First-principles data

compound & space group & case & theory & remark & intragranular κ$_{lat}$ along the a axis (grain size 100 nm) [W m⁻¹ K⁻¹] & lattice thermal conductivity along the b axis within a single 100 nm grain [W m⁻¹ K⁻¹] & single-grain lattice thermal conductivity κ$_{l}$ (c axis, 100 nm grain) [W m⁻¹ K⁻¹] \\
\hline
ThFeAsN & P4/nmm & at 600 K & r²SCAN & - & 6.8 & 6.8 & 0.96 \\
NdKGeS$_{4}$ & P2$_{1}$, #4 & at 300 K & r2SCAN+rVV10 & - & 1.0 & 0.91 & 0.49 \\
MgAlO$_{5}$P & P2$_{1}$/c, #14 & at 600 K & r²SCAN & - & 3.3 & 3.2 & 3.1 \\
Cu$_{2}$SrS$_{2}$ & Pnma, #62 & at 300 K & r²SCAN & - & 0.84 & 1.2 & 0.92 \\
PbGeP$_{2}$O$_{8}$ & C2/c, #15 & at 600 K & r²SCAN & - & 0.87 & 1.4 & 1.1 \\
manganese(IV) carbonate & P2$_{1}$/c, #14 & at 600 K & r2SCAN+U & - & 4.9 & 1.4 & 3.7 \\
AlY$_{3}$O$_{6}$ & R$\bar{3}$, #148 & at 600 K & r²SCAN & - & 3.7 & 3.7 & 3.1 \\
Cr2Te2BrCl & Pmm2 & at 300 K & r2SCAN+rVV10 & metallic, and in good metals electrons carry most of the heat; the lattice part leaves out scattering by electrons, so may be too high & 8.7 & 4.1 & 0.54 \\
Ho$_{2}$CuS$_{2}$O$_{14}$Te$_{2}$ & P$\bar{1}$, #2 & at 600 K & r²SCAN & - & 1.4 & 0.97 & 1.0 \\
CN & Pnnm, #58 & at 300 K & r²SCAN & - & 98 & 80 & 210 \\
ErS$_{2}$ & P2$_{1}$/c, #14 & at 600 K & r²SCAN & - & 1.1 & 1.2 & 1.2 \\
AgAsO$_{2}$ & C2, #5 & at 300 K & r²SCAN & - & 0.90 & 1.1 & 1.1 \\